Compound  System  Functional  Remark  Result
bare TiN(100)  reaction RuCp2 → C10H9Ru* + H* (by C-H scission, with the H going to the surface's N; RuCp2 = bis(cyclopentadienyl)ruthenium) at a full inhibitor layer of trimethoxy(propyl)silane (bound by Si(nPr)(OMe)3 → SiC5H13O2* + CH3O*; 1.7 per nm²), 1.78 nm² cell, gas at 10 Pa  transition-state theory on rev-vdW-DF2//r²SCAN+rVV10  not checked against measurements; the product can fall back, so it assumes a further step that takes 1 s; with estimated vibrations  log10 of the net rate per site in s⁻¹, ignoring competing reactions (150 °C) -29.6; log10 of the net rate per site in s⁻¹, ignoring competing reactions (250 °C) -26.3; log10 of the net rate per site in s⁻¹, ignoring competing reactions (350 °C) -24.0
a-TiO2 with a surface OH coverage of 4.1 per nm²  reaction HfCp(NMe2)3 → Hf(C5H5)(NMe2)2* + NMe2* (HfCp(NMe2)3 = (cyclopentadienyl)tris(dimethylamido)hafnium), cell footprint 1.46 nm², gas pressure set to 10 Pa  transition-state theory on optB88-vdW//r²SCAN+rVV10  r2SCAN+rVV10 missed its lab check on sticking probabilities; a higher saddle may lie on the way; one patch of a glass that a learned potential made; the adsorbed molecule has a nearly broken bond; the product can fall back, so it assumes a further step that takes 1 s; with estimated vibrations  log10 of the net rate per site in s⁻¹, ignoring competing reactions (150 °C) 3.2; log10 of the net rate per site in s⁻¹, ignoring competing reactions (250 °C) 0.9; log10 of the net rate per site in s⁻¹, ignoring competing reactions (350 °C) -2.1; log10 of the net rate per site in s⁻¹, ignoring competing reactions (450 °C) -4.3
Si(110) surface with each topmost Si atom capped by one hydrogen atom  reaction Si-H* + PH2(tBu) → Si-PH(tBu)* + H2 (PH2(tBu) = (tert-butyl)phosphine), cell footprint 1.25 nm², gas pressure set to 10 Pa  transition-state theory on optB88-vdW//r²SCAN+rVV10  r2SCAN+rVV10 missed its lab check on sticking probabilities; with estimated vibrations  log10 of the net rate per site in s⁻¹, ignoring competing reactions (150 °C) -18.4; log10 of the net rate per site in s⁻¹, ignoring competing reactions (250 °C) -14.8; log10 of the net rate per site in s⁻¹, ignoring competing reactions (350 °C) -12.4; log10 of the net rate per site in s⁻¹, ignoring competing reactions (450 °C) -10.6
bare Ru(0001) slab  reaction HfCl4 → HfCl3* + Cl* at a full inhibitor layer of trimethylamine (bound by NMe3 → C3H8N* + ½ H2; 3.2 per nm²), cell footprint 1.57 nm², gas pressure set to 10 Pa  transition-state theory on optB88-vdW//r²SCAN+rVV10  not checked against measurements; from a constrained structure, not a true saddle; the inhibitors move aside, over an unknown barrier; the top may be a constrained point on the way into the layer; with estimated vibrations  log10 of the net rate per site in s⁻¹, ignoring competing reactions (150 °C) 3.2; log10 of the net rate per site in s⁻¹, ignoring competing reactions (250 °C) 2.2; log10 of the net rate per site in s⁻¹, ignoring competing reactions (350 °C) 0.1
a-HfO2 with a surface OH coverage of 6.7 per nm²  reaction C4H7O2* + H* → C3H8 + CO2* at a full inhibitor layer of butanoic acid (bound by nPrCOOH + OH* → C4H7O2* + H2O; 5.0 per nm²), 1.19 nm² supercell  transition-state theory on optB88-vdW//r²SCAN+rVV10  r2SCAN+rVV10 missed its lab check on layers' densities and losses; a product that is written as adsorbed lies loose; one patch of a glass that a learned potential made; other bonds change too; the loss may only thin the layer; with estimated vibrations  log10 of the net rate per site in s⁻¹, ignoring competing reactions (150 °C) -20.8; log10 of the net rate per site in s⁻¹, ignoring competing reactions (250 °C) -14.3; log10 of the net rate per site in s⁻¹, ignoring competing reactions (350 °C) -9.8; log10 of the net rate per site in s⁻¹, ignoring competing reactions (450 °C) -6.6
a-Si3N4 with an areal density of 4.3 per nm² for NH2 and 4.3 per nm² for NH  reaction N-H* + SiH2(NEt2)2 → N-SiH(NEt2)2* + H2 (SiH2(NEt2)2 = bis(diethylamino)silane), cell footprint 2.33 nm², gas pressure set to 10 Pa  transition-state theory on HSE06-D3(BJ)//r²SCAN+rVV10  r2SCAN+rVV10 missed its lab check on sticking probabilities; its edge-sharing tetrahedra may be unusually reactive; one patch of a glass that a learned potential made; the slab has a lower form; with estimated vibrations  log10 of the net rate per site in s⁻¹, ignoring competing reactions (150 °C) -7.0; log10 of the net rate per site in s⁻¹, ignoring competing reactions (250 °C) -6.2; log10 of the net rate per site in s⁻¹, ignoring competing reactions (350 °C) -5.6; log10 of the net rate per site in s⁻¹, ignoring competing reactions (450 °C) -5.2
bare Mo(110) slab  reaction [C4H9S]* + GaMe3 → Me* + [C4H9S]GaMe2 (GaMe3 = trimethylgallium) at a full inhibitor layer of butanethiol (bound by BuSH → C4H9S* + ½ H2; 5.9 per nm²), cell footprint 1.54 nm², gas pressure set to 10 Pa  transition-state theory on optB88-vdW//r²SCAN+rVV10  not checked against measurements; a higher saddle may lie on the way; from a constrained structure, not a true saddle; other bonds change too; with estimated vibrations  log10 of the net rate per site in s⁻¹, ignoring competing reactions (150 °C) -30.1; log10 of the net rate per site in s⁻¹, ignoring competing reactions (250 °C) -24.6; log10 of the net rate per site in s⁻¹, ignoring competing reactions (350 °C) -20.8
methylated amorphous SiO2 with 2.8 Si-CH3/nm² and 1.4 OH/nm² (model of SiOCH)  reaction C3H9Si* + H2O → C3H10OSi + H* at a full inhibitor layer of (dimethylamino)trimethylsilane (bound by SiMe3(NMe2) + H* → SiC3H9* + C2H7N; 0.7 per nm²), cell footprint 1.45 nm², gas pressure set to 10 Pa  transition-state theory on HSE06-D3(BJ)//r²SCAN+rVV10  r2SCAN+rVV10 missed its lab check on layers' densities and losses; one patch of a glass that a learned potential made; the slab may have a lower form  log10 of the net rate per site in s⁻¹, ignoring competing reactions (150 °C) -15.2; log10 of the net rate per site in s⁻¹, ignoring competing reactions (250 °C) -12.3; log10 of the net rate per site in s⁻¹, ignoring competing reactions (350 °C) -10.4; log10 of the net rate per site in s⁻¹, ignoring competing reactions (450 °C) -8.9
Cu2O(100) with 5.6 bridging OH/nm² (model of native copper oxide)  reaction [C4H9S]* + Ru(tmm)(CO)3 → [C4H9S]Ru(tmm)(CO)2* + CO (Ru(tmm)(CO)3 = tricarbonyl(trimethylenemethane)ruthenium) at a full inhibitor layer of butanethiol (bound by BuSH + OH* → C4H9S* + H2O; 5.6 per nm²), less one molecule per cell,, cell footprint 1.43 nm², gas pressure set to 10 Pa  transition-state theory on rev-vdW-DF2//r²SCAN+rVV10  not checked against measurements; from a constrained structure, not a true saddle; the final products' energy is unknown; with estimated vibrations  log10 of the net rate per site in s⁻¹, ignoring competing reactions (150 °C) -48.3; log10 of the net rate per site in s⁻¹, ignoring competing reactions (250 °C) -39.3; log10 of the net rate per site in s⁻¹, ignoring competing reactions (350 °C) -33.2
Si0.5Ge0.5(100)-2×1 surface with one hydrogen atom bonded to each end of every dimer  reaction Ge-H* + Ge2H6 → Ge-GeH2(GeH3)* + H2, cell footprint 1.22 nm², gas pressure set to 10 Pa  transition-state theory on ωB97M-V//r²SCAN+rVV10  r2SCAN+rVV10 missed its lab check on sticking probabilities; a lower path may exist; one random arrangement of the alloy  log10 of the net rate per site in s⁻¹, ignoring competing reactions (150 °C) -21.5; log10 of the net rate per site in s⁻¹, ignoring competing reactions (250 °C) -17.3; log10 of the net rate per site in s⁻¹, ignoring competing reactions (350 °C) -14.4; log10 of the net rate per site in s⁻¹, ignoring competing reactions (450 °C) -12.3
bare W(110) slab  reaction Hf(OtBu)4 → C16H35HfO4* + H* (by C-H scission; Hf(OtBu)4 = tetrakis(tert-butoxo)hafnium) at a full inhibitor layer of bis(dimethylamino)dimethylsilane (bound by SiMe2(NMe2)2 → SiC4H12N* + C2H6N*; 1.3 per nm²), less one molecule per cell,, cell footprint 1.48 nm², gas pressure set to 10 Pa  transition-state theory on optB88-vdW//r²SCAN+rVV10  not checked against measurements; assumes that the H is carried off; crowded by its periodic images; with estimated vibrations  log10 of the net rate per site in s⁻¹, ignoring competing reactions (150 °C) -2.9; log10 of the net rate per site in s⁻¹, ignoring competing reactions (250 °C) -3.8; log10 of the net rate per site in s⁻¹, ignoring competing reactions (350 °C) -4.3
bare Cu(111) slab  reaction RuCp2 → C10H9Ru* + H* (by C-H scission; RuCp2 = bis(cyclopentadienyl)ruthenium) at a full inhibitor layer of ethanol (bound by EtOH → C2H5O* + ½ H2; 4.7 per nm²), less one molecule per cell,, cell footprint 1.48 nm², gas pressure set to 10 Pa  transition-state theory on optB88-vdW//r²SCAN+rVV10  not checked against measurements; an unconfirmed saddle; assumes that the H is carried off; the inhibitors move aside, over an unknown barrier; with estimated vibrations  log10 of the net rate per site in s⁻¹, ignoring competing reactions (150 °C) -12.2; log10 of the net rate per site in s⁻¹, ignoring competing reactions (250 °C) -9.8; log10 of the net rate per site in s⁻¹, ignoring competing reactions (350 °C) -8.2
bare Co(0001) slab  reaction CoCp2 → Co(C5H5)* + C5H5* (CoCp2 = bis(cyclopentadienyl)cobalt) at a full inhibitor layer of acetylacetone (enol) (bound by Hacac → C5H7O2* + ½ H2; 2.7 per nm²), cell footprint 1.47 nm², gas pressure set to 10 Pa  transition-state theory on r²SCAN+rVV10  not checked against measurements; a structure isn't fully relaxed; a surface atom is drawn up, over an unknown barrier; from a constrained structure, not a true saddle; the final products' energy is unknown; the inhibitors move aside, over an unknown barrier; with estimated vibrations  log10 of the net rate per site in s⁻¹, ignoring competing reactions (150 °C) -49.9; log10 of the net rate per site in s⁻¹, ignoring competing reactions (250 °C) -40.6; log10 of the net rate per site in s⁻¹, ignoring competing reactions (350 °C) -34.3
wurtzite-structure (B4) CoO(0001) with 5.7 bridging OH per nm², standing in for the native oxide of cobalt  reaction [C2H3O2]* + HfCl4 → Cl* + [C2H3O2]HfCl3* at a full inhibitor layer of acetic acid (bound by AcOH + OH* → C2H3O2* + H2O; 5.7 per nm²), cell footprint 1.40 nm², gas pressure set to 10 Pa  transition-state theory on optB88-vdW//r²SCAN+rVV10  not checked against measurements; a higher saddle may lie on the way; an unconfirmed saddle; in the adsorbed product the ligand only bridges to the surface; the product can fall back, so it assumes a further step that takes 1 s; this method nearly closes the oxide's gap; with estimated vibrations  log10 of the net rate per site in s⁻¹, ignoring competing reactions (150 °C) 0.8; log10 of the net rate per site in s⁻¹, ignoring competing reactions (250 °C) 0.2; log10 of the net rate per site in s⁻¹, ignoring competing reactions (350 °C) -1.6
amorphous MoO3 with 4.1 OH/nm² (model of the native oxide on Mo)  reaction O-H* + Ru(acac)3 → O-Ru(acac)2* + Hacac (Ru(acac)3 = tris(acetylacetonato)ruthenium), cell footprint 1.46 nm², gas pressure set to 10 Pa  transition-state theory on HSE06-D3(BJ)//r²SCAN+rVV10  r2SCAN+rVV10 missed its lab check on sticking probabilities; an electron probably moves on adsorption; an upper limit; from a constrained structure, not a true saddle; one patch of a glass that a learned potential made; the adsorbed molecule is an ion; with estimated vibrations  log10 of the net rate per site in s⁻¹, ignoring competing reactions (150 °C) -6.3; log10 of the net rate per site in s⁻¹, ignoring competing reactions (250 °C) -3.1; log10 of the net rate per site in s⁻¹, ignoring competing reactions (350 °C) -1.9; log10 of the net rate per site in s⁻¹, ignoring competing reactions (450 °C) -2.3
amorphous Al2O3 with 7.2 OH per nm²  reaction [C5H7O2]* + MoOF4 → F* + [C5H7O2]MoOF3* at a full inhibitor layer of acetylacetone (enol) (bound by Hacac + OH* → C5H7O2* + H2O; 3.6 per nm²), less one molecule per cell,, 1.11 nm² cell, gas at 10 Pa  transition-state theory on optB88-vdW//r²SCAN+rVV10  not checked against measurements; one patch of a glass that a learned potential made; the product can fall back, so it assumes a further step that takes 1 s; the slab has a lower form; with estimated vibrations  log10 of the net rate per site in s⁻¹, ignoring competing reactions (250 °C) -14.0; log10 of the net rate per site in s⁻¹, ignoring competing reactions (400 °C) -14.1; log10 of the net rate per site in s⁻¹, ignoring competing reactions (550 °C) -14.1
bare Ta(110) slab  reaction MoCl5 → MoCl4* + Cl*, cell footprint 1.23 nm², gas pressure set to 10 Pa  transition-state theory on r²SCAN+rVV10  this method missed its lab check on sticking probabilities; a lower, reacted state exists; no saddle was found; the path is probably at a poor site; the product can fall back, so it assumes a further step that takes 1 s  log10 of the net rate per site in s⁻¹, ignoring competing reactions (150 °C) -4.3; log10 of the net rate per site in s⁻¹, ignoring competing reactions (250 °C) -3.5; log10 of the net rate per site in s⁻¹, ignoring competing reactions (350 °C) -3.0; log10 of the net rate per site in s⁻¹, ignoring competing reactions (450 °C) -2.7
a-Ta2O5 with a surface OH coverage of 4.7 per nm²  reaction O-H* + MoO2Cl2 → O-MoOCl2(OH)* at a full inhibitor layer of butylphosphonic acid (bound by BuPO3H2 + OH* → PC4H10O3* + H2O; 4.7 per nm²), less one molecule per cell,, cell footprint 1.27 nm², gas pressure set to 10 Pa  transition-state theory on r²SCAN+rVV10  not checked against measurements; a surface atom is drawn up, over an unknown barrier; an unconfirmed saddle; one patch of a glass that a learned potential made; the product can fall back, so it assumes a further step that takes 1 s; the reference layer relaxed to a lower form; the slab has a lower form; with estimated vibrations  log10 of the net rate per site in s⁻¹, ignoring competing reactions (250 °C) -14.1; log10 of the net rate per site in s⁻¹, ignoring competing reactions (400 °C) -14.1; log10 of the net rate per site in s⁻¹, ignoring competing reactions (550 °C) -14.0